Calculations on Ag$_2$Sb$_2$S$_5$ in P-1, #2 with r2SCAN shifted to the HSE06 gap yield a refractive index at long wavelengths of 3.14, an electronic permittivity of 9.84, a refractive index at 589 nm of 4.17, a birefringence at long wavelengths of 1.026, a birefringence at 589 nm of 2.335 and an onset of direct absorption at 1 per μm of 1.85 eV.
When KMgCl3(H2O)6 (carnallite, Pnna) is measured, the refractive index is 1.475 (at 589 nm, anisotropic crystal). When KMgCl3(H2O)6 (carnallite, orthorhombic, Pnna) is measured, the size of the birefringence is 0.03 (at 589 nm, approximate, maximum). With r2SCAN shifted to the HSE06 gap, we obtain for KMgCl$_3$·6H$_2$O in C2/c, #15 a refractive index at long wavelengths of 1.49, an electronic permittivity of 2.23, a refractive index at 589 nm of 1.51, a birefringence at long wavelengths of 0.022, a birefringence at 589 nm of 0.023 and a Abbe number of 57.